When BBi (boron bismuthide) in F-43m is calculated with r2SCAN+rVV10, the crystallographic density D_x is 8.92 g/cc, the E_compound − E_competing phases is 754 meV atom⁻¹ and the E_coh is 3.67 eV atom⁻¹.
When AgScS2 in C2 is calculated with DFT (r2SCAN), the crystallographic density D_x is 4.55 g/cc, the E_compound − E_competing phases is -8 meV atom⁻¹ and the E_coh is 4.63 eV atom⁻¹.
When Ni2Sc2Te5 in C2/m is calculated with r2SCAN+rVV10, the crystallographic density D_x is 5.80 g/cc, the E_compound − E_competing phases is 143 meV atom⁻¹, the E_coh is 4.17 eV atom⁻¹ and the N(E_F) is 0.55 per eV per atom.
We ran DFT (r2SCAN) on PdSi6 in Cmcm and found that its crystallographic density D_x is 3.40 g/cc, its E_compound − E_competing phases is 31 meV atom⁻¹, its E_coh is 4.70 eV atom⁻¹ and its N(E_F) is 0.08 per eV per atom.
We ran r2SCAN+U on RuV2O5 in C2/c and found that its crystallographic density D_x is 5.65 g/cc, its E_compound − E_competing phases is 40 meV atom⁻¹ and its N(E_F) is 0.37 per eV per atom.
We ran DFT (r2SCAN) on Ba3NiTe4 in Pmmn and found that its crystallographic density D_x is 5.43 g/cc, its E_compound − E_competing phases is 40 meV atom⁻¹, its E_coh is 4.08 eV atom⁻¹ and its N(E_F) is 0.12 per eV per atom.
We ran DFT (r2SCAN) on Ti2Zn3Si in Pmc21 and found that its crystallographic density D_x is 6.11 g/cc, its E_compound − E_competing phases is 59 meV atom⁻¹, its E_coh is 3.45 eV atom⁻¹ and its N(E_F) is 0.35 per eV per atom.
When Nb3C3Sb in P4/mmm is calculated with DFT (r2SCAN), the crystallographic density D_x is 7.37 g/cc, the E_compound − E_competing phases is 32 meV atom⁻¹, the E_coh is 6.90 eV atom⁻¹ and the N(E_F) is 0.35 per eV per atom.
When Mg3Zn2O5 in Immm is calculated with DFT (r2SCAN), the crystallographic density D_x is 4.97 g/cc, the E_compound − E_competing phases is 37 meV atom⁻¹ and the E_coh is 4.63 eV atom⁻¹.
We ran r2SCAN+rVV10 on wurtz-stannite Ag2CdSiS4 and found that its crystallographic density D_x is 4.60 g/cc, its E_compound − E_competing phases is -7 meV atom⁻¹ and its E_coh is 3.66 eV atom⁻¹.
We ran r2SCAN+rVV10 on InGaSe in P21/m and found that its crystallographic density D_x is 5.77 g/cc, its E_compound − E_competing phases is 16 meV atom⁻¹, its E_coh is 3.23 eV atom⁻¹ and its N(E_F) is 0.11 per eV per atom.
We ran DFT (r2SCAN) on Ti3Fe3Ir3Ga2Ge in Imm2 and found that its crystallographic density D_x is 11.35 g/cc, its E_compound − E_competing phases is 69 meV atom⁻¹, its E_coh is 5.48 eV atom⁻¹ and its N(E_F) is 0.20 per eV per atom.
We ran DFT (r2SCAN) on V3Cr5Ag2 in P4mm and found that its crystallographic density D_x is 7.38 g/cc, its E_compound − E_competing phases is 103 meV atom⁻¹, its E_coh is 3.62 eV atom⁻¹ and its N(E_F) is 0.54 per eV per atom.
When Mo4RhB4 in Pmmm is calculated with DFT (r2SCAN), the crystallographic density D_x is 8.63 g/cc, the E_compound − E_competing phases is 192 meV atom⁻¹, the E_coh is 6.16 eV atom⁻¹ and the N(E_F) is 0.41 per eV per atom.
When HfGeF8 in Pmma is calculated with r2SCAN+rVV10, the crystallographic density D_x is 5.74 g/cc, the E_compound − E_competing phases is 39 meV atom⁻¹ and the E_coh is 5.09 eV atom⁻¹.
We ran DFT (r2SCAN) on CaTiVCoCu in Cmcm and found that its crystallographic density D_x is 4.95 g/cc, its E_compound − E_competing phases is 196 meV atom⁻¹, its E_coh is 4.02 eV atom⁻¹ and its N(E_F) is 0.59 per eV per atom.
We ran DFT (r2SCAN) on BaSrY2S5 in Pnma and found that its crystallographic density D_x is 3.73 g/cc, its E_compound − E_competing phases is 51 meV atom⁻¹ and its E_coh is 5.41 eV atom⁻¹.
We ran r2SCAN+U on Cu2ZrGeO6 in C2/m and found that its crystallographic density D_x is 5.16 g/cc and its E_compound − E_competing phases is 40 meV atom⁻¹.
We ran r2SCAN+U on BaMnO2 in I-42d and found that its crystallographic density D_x is 5.54 g/cc.
When ZnTiN2 (zinc titanium nitride) in Cm is calculated with DFT (r2SCAN), the crystallographic density D_x is 5.53 g/cc and the E_coh is 4.95 eV atom⁻¹.
When Hf3MoAs6 in P21/m is calculated with r2SCAN+rVV10, the crystallographic density D_x is 9.87 g/cc, the E_compound − E_competing phases is 82 meV atom⁻¹, the E_coh is 5.19 eV atom⁻¹ and the N(E_F) is 0.25 per eV per atom.
We ran DFT (r2SCAN) on Sr5Ga3TiNb3O18 in P3 and found that its crystallographic density D_x is 5.67 g/cc, its E_compound − E_competing phases is 63 meV atom⁻¹ and its E_coh is 5.98 eV atom⁻¹.
When LiTh3SbO5 in P4/nmm is calculated with DFT (r2SCAN), the crystallographic density D_x is 8.97 g/cc, the E_compound − E_competing phases is 10 meV atom⁻¹ and the E_coh is 6.99 eV atom⁻¹.
When Ti2Si5 in Pmmn is calculated with DFT (r2SCAN), the crystallographic density D_x is 3.88 g/cc, the E_compound − E_competing phases is 74 meV atom⁻¹, the E_coh is 5.07 eV atom⁻¹ and the N(E_F) is 0.27 per eV per atom.